Simulation summary

r2SCAN+rVV10 predicts that an individual tungsten atom adsorbed on Si(111) whose outermost atoms are each terminated by one fluorine atom (remark: a lower site may have been missed; an idealized termination) has a nearest-neighbour distance to Si at the saddle point for the most facile hop of 2.38 Å, a height above the topmost atom of the clean surface at the saddle point of the lowest-barrier hop of -0.09 Å and an unsigned Hirshfeld spin moment of the adatom in the transition state for the easiest hop of 3.20 Bohr magnetons.
r2SCAN+rVV10 gives a single Ni adatom on bare CoSi2(111), ending in a Si-Co-Si trilayer a d_min(adatom–Si) at the lowest-energy adsorption site of 2.21 Å, a vertical distance above the outermost atom of the clean surface, at the minimum-energy site of 0.61 Å, a QTAIM (Bader) charge at the minimum-energy site of -0.29 e and an absolute Hirshfeld spin moment of the adatom at its most stable site of 0.00 Bohr magnetons.